Calculated properties

Formula	Symmetry	Functional	Result
Sn3Sb2Te3	Pmn2_1	r²SCAN+rVV10	net magnetic moment 0.00 μB/atom
AgNa2As	Pnma	r²SCAN+rVV10	density 4.21 g/cm³; energy above competing phases 45 meV/atom; cohesive energy 2.53 eV/atom